DFT results

r2SCAN predicts that an O atom (bonded to 2 In and 2 Zn; 3.03 Å from the defect) at an O vacancy (charge 0; the missing O was bonded to 4 In; nearest metals In at 1.8 Å, In at 2.0 Å, In at 2.8 Å, In at 2.8 Å and In at 3.7 Å) in amorphous In-Zn oxide (In:Zn = 5:1) (remark: such values missed their lab check; a learned potential made the glass; the structure isn't a minimum in HSE06; it may ionize in a larger cell; includes a lasting rearrangement of the glass) has a quadrupole coupling C_Q of ¹⁷O of -1.76 MHz and a field-gradient asymmetry η of 0.75. HSE06 at r2SCAN's lattice gives interstitial H next to interstitial H in cubic BAs (F-43m) (charge 0, C3v symmetry, local vibrational mode: the 3rd highest of 6, a bend or wag of H across its bond to B, 2-fold degenerate) (remark: the cell may be too small) a harmonic wavenumber (64-site cell, one k-point) of 1122 cm-1.